DFT results

Compound; Space group; System; Theory; Remark; Result
rhombohedral ZnInGaO4; R3m; N_O, ordered model, O site with 3 Ga and 1 Zn neighbors, q = -1, defect density 1e20 cm⁻³, without phonon-carrier scattering; PBEsol (partly with r2SCAN force constants) + T-matrix and Boltzmann transport; "the same calculation in r2SCAN missed its lab check on dopants that give free carriers; the real, disordered material conducts heat much less well"; "average defect scattering rate of 0.5 THz phonons from mass contrast alone 5e-06 ns⁻¹; average defect scattering rate of 1 THz phonons from mass contrast alone 7.6e-05 ns⁻¹; average defect scattering rate of 1.5 THz phonons from mass contrast alone 0.00038 ns⁻¹; average defect scattering rate of 2 THz phonons from mass contrast alone 0.0010 ns⁻¹; average defect scattering rate of 3 THz phonons from mass contrast alone 0.0035 ns⁻¹; average defect scattering rate of 4 THz phonons from mass contrast alone 0.014 ns⁻¹"
a-SiO2 slab with 4.1 surface OH per nm²; -; "bis(ethylcyclopentadienyl)ruthenium adsorbed on a full inhibitor layer of HCOOH (bound by HCOOH + OH* → CHO2* + H2O; 4.1 per nm²), less one molecule per cell,, 1.45 nm² surface unit cell"; ωB97M-V//r2SCAN+rVV10; "not checked against measurements; one patch of a glass that a learned potential made; the slab has a lower form"; ΔE_ads for the molecularly adsorbed state (negative = stable) -0.95 eV